formula & space group & case & functional & electronic density of states near the Fermi level (within about 0.4 eV) [states/eV per atom] \\
\hline
Zr$_4$IrGa & P4/mcc, no. 124 & neutral zirconium-on-iridium antisite, calculated in a cell of 24 atoms & AM05 & 1.165 \\
Ru3Al2Si & P2/m & - & TM & 0.561 \\
Zr4FeNiAs2 & Pm & - & r2SCAN+rVV10 & 0.722 \\
Ir$_4$ZnSn$_7$ & Immm, no. 71 & dopants on nearby sites & r2SCAN+SOC & 0.483 \\